Simulation summary

We ran rev-vdW-DF2 on SiH3SiH2 on Ir(111) in the presence of preadsorbed acac (1.9 ligands/nm²) (1.61 nm² cell, acac: acetylacetonate) (remark: an adsorbed state may be short-lived; only a state on top of the layer, and a chemisorbed one may have been missed) and found that its longest Si–H bond in the adsorbed species is 1.50 angstrom and its silicon–silicon bond length in the adsorbate is 2.34 angstrom. We ran rev-vdW-DF2 on SiH4 adsorbed on Ni/Si-terminated NiSi(111) precovered with 1.9 acac per nm² (1.54 nm² cell, acac: acetylacetonate) and found that its longest Si–H bond in the adsorbed species is 1.50 angstrom.